Simulation summary

| Crystal | Space group | Case | Theory | Remark | Result |
|---|---|---|---|---|---|
| Cu2ZrSe2S | C2/m | electrons | HSE06 + SOC | - | Seebeck coefficient α for a doping density of 1e+18/cm³ at 300 K -499 μV/K; Seebeck coefficient α for a doping density of 1e+19/cm³ at 300 K -303 μV/K; Seebeck coefficient α for a doping density of 1e+20/cm³ at 300 K -131 μV/K; Seebeck coefficient α for a doping density of 1e+21/cm³ at 300 K -21 μV/K |
| MgCaSrSbP | Cmc21, No. 36 | - | r2SCAN+rVV10 | - | heat capacity per unit mass at constant volume and 298 K 0.384 J/(g K) |
| SrBiO3 | R-3c | electrons | HSE06 + SOC | - | Seebeck coefficient α for a doping density of 1e+18/cm³ at 300 K 5 μV/K; Seebeck coefficient α for a doping density of 1e+19/cm³ at 300 K 5 μV/K; Seebeck coefficient α for a doping density of 1e+20/cm³ at 300 K 5 μV/K; Seebeck coefficient α for a doping density of 1e+21/cm³ at 300 K 5 μV/K |
| calcium hydride iodide (CaHI) | P4/nmm, No. 129 | evaluated at temperature T = 600 K | r2SCAN+rVV10 | - | median speed of the phonons responsible for heat conduction along the hardest heat-flow direction 1.0 km/s; median relaxation time of heat-carrying phonons along the lowest-κ direction 12 ps |
| PtCaSb | Pnma, No. 62 | - | r²SCAN | - | Sb a-axis RMS displacement at 298 K 0.090 Å; rms vibrational amplitude of Sb in the b direction at 298 K 0.075 Å; root mean square atomic displacement (Sb, ∥ c, 298 K) 0.077 Å |
| gold monosulfide (AuS) | C2/m, No. 12 | - | r2SCAN+rVV10 | may be too low, without LO-TO splitting | maximum phonon frequency 349 cm⁻¹ |
| tetragonal yttrium oxyfluoride | - | - | r²SCAN | - | K0 92 GPa |
| Fe2CaP2 | I4/mmm, No. 139 | - | r²SCAN | - | first-neighbor distance r(Fe–P) 2.26 Å; first-neighbor distance r(Ca–P) 3.10 Å |
| AlInO3 | P63/mmc, No. 194 | evaluated at temperature T = 300 K | r²SCAN | - | lattice thermal conductivity κL of an individual 100 nm crystallite along the a axis 16 W/(m·K); intragrain lattice thermal conductivity along b for a grain size of 100 nm 16 W/(m·K); grain-interior phonon thermal conductivity parallel to c at 100 nm grain size 12 W/(m·K) |
| In7S10 | R32 | at 300 K | r2SCAN+rVV10 | - | phononic part of the thermal conductivity 1.2 W/(m·K); lattice contribution to thermal conductivity in the isotopically pure limit 1.2 W/(m·K); κL at 100 nm grain size 0.74 W/(m·K); lattice component of thermal diffusivity 0.82 mm²/s; volumetric heat capacity at constant volume 1.44 MJ/(m³ K); heat-capacity-weighted relative anharmonic linewidth (% of phonon frequency) 2.2 |
| TaAg3Te2Se2 | Cmm2, No. 35 | - | r2SCAN+rVV10 | - | first-neighbor distance r(Ta–Se) 2.45 Å; first-neighbor distance r(Ag–Se) 2.61 Å; first-neighbor distance r(Ag–Te) 2.71 Å |
| Mg5Se4S | Immm, No. 71 | p-type conduction | HSE06 + SOC | - | maximum S²σ/τ at 600 K for abs(S) ≥ 100 μV/K 21 ×10¹⁰ W/(m K² s) |